{"compound": "2H-SiC", "system": "wurtzite starting geometry", "method": "MS2", "remark": "doubtful: it includes the strain energy of another functional's geometry", "total-energy difference E − E_R3m [meV per atom]": 4.06}
{"compound": "ordered Si0.5Sn0.5", "space_group": "Pm-3m, cubic", "method": "MACE-MPA-0 (machine-learned potential)", "total-energy difference E − E_R3m [meV per atom]": 307.4}
{"compound": "CuI", "space_group": "P3m1, trigonal", "method": "GFN1-xTB (tight binding)", "remark": "doubtful: it relaxed to a cell whose proportions differ from the given one's by over 8%", "total-energy difference E − E_R3m [meV per atom]": 150.2}
{"compound": "ordered ZnSe0.5Te0.5", "space_group": "P3m1, trigonal", "method": "PBEsol", "remark": "doubtful: it includes the strain energy of another functional's geometry", "total-energy difference E − E_R3m [meV per atom]": 5.09}
{"compound": "wurtzite GeC", "space_group": "P6_3mc, hexagonal", "system": "wurtzite starting geometry", "method": "r2SCAN+rVV10", "total-energy difference E − E_R3m [meV per atom]": 4.08}
{"compound": "rock-salt InSe", "space_group": "Fm-3m, cubic", "method": "LDA", "remark": "doubtful: it includes the strain energy of another functional's geometry", "total-energy difference E − E_R3m [meV per atom]": 25.89}
{"compound": "rhombohedral CdSnO3", "method": "MACE-MPA-0 (machine-learned potential)", "total-energy difference E − E_R3m [meV per atom]": -233.0}
{"compound": "4H-ZnS", "system": "P63mc symmetry prior to optimization", "method": "PBE", "total-energy difference E − E_R3m [meV per atom]": 0.54}
{"compound": "calcium titanate-type MgAl2O4", "method": "PBE+D3(BJ)", "remark": "doubtful: it includes the strain energy of another functional's geometry", "total-energy difference E − E_R3m [meV per atom]": 34.10}
{"compound": "zinc-blende SnC", "method": "PBE", "total-energy difference E − E_R3m [meV per atom]": 0.00}
{"compound": "ordered PbS0.5Se0.5", "space_group": "P4/mmm, tetragonal", "method": "PW91", "remark": "doubtful: it includes the strain energy of another functional's geometry", "total-energy difference E − E_R3m [meV per atom]": -216.2}
{"compound": "InTe", "space_group": "P6_3/mmc, hexagonal", "method": "LDA", "remark": "doubtful: it includes the strain energy of another functional's geometry", "total-energy difference E − E_R3m [meV per atom]": -1.97}
{"compound": "LiAgO", "space_group": "I4/mmm, tetragonal", "system": "I-4m2 symmetry prior to optimization", "method": "LDA", "remark": "doubtful: it includes the strain energy of another functional's geometry", "total-energy difference E − E_R3m [meV per atom]": -200.2}
{"compound": "CdMnTe2", "space_group": "P4/mmm, tetragonal", "method": "r²SCAN", "remark": "not the ground state; doubtful: it includes the strain energy of another functional's geometry", "total-energy difference E − E_R3m [meV per atom]": 133.6}
{"compound": "AgInTe2", "space_group": "P4/mmm, tetragonal", "method": "PET-MAD-S 1.6 (machine-learned potential)", "total-energy difference E − E_R3m [meV per atom]": 88.55}
{"compound": "ordered Cd0.5Zn0.5S", "space_group": "P3m1, trigonal", "method": "PET-MAD-S 1.6 (machine-learned potential)", "total-energy difference E − E_R3m [meV per atom]": -0.27}
{"compound": "BaTiO3", "space_group": "Amm2", "method": "MACE-MPA-0 (machine-learned potential)", "total-energy difference E − E_R3m [meV per atom]": 0.91}
{"compound": "SnGe", "space_group": "F-43m", "method": "PBE+D3(BJ)", "total-energy difference E − E_R3m [meV per atom]": -42.81}
{"compound": "orthorhombic perovskite KNbO3", "system": "starting from the Pm structure", "method": "MACE-MPA-0 (machine-learned potential)", "total-energy difference E − E_R3m [meV per atom]": 0.01}
{"compound": "4H-CdI2", "method": "PBE+D3", "total-energy difference E − E_R3m [meV per atom]": -1.12}
{"compound": "GeTe", "space_group": "F-43m", "method": "PBE", "total-energy difference E − E_R3m [meV per atom]": 253.6}
{"compound": "GeSe", "space_group": "F-43m, cubic", "method": "PBEsol", "total-energy difference E − E_R3m [meV per atom]": 341.2}
{"compound": "Cd2SeTe", "space_group": "P-4m2", "method": "r2SCAN+rVV10+SOC", "total-energy difference E − E_R3m [meV per atom]": -4.42}
{"compound": "BN", "space_group": "Fmm2", "method": "LDA", "remark": "doubtful: it includes the strain energy of another functional's geometry", "total-energy difference E − E_R3m [meV per atom]": 2.38}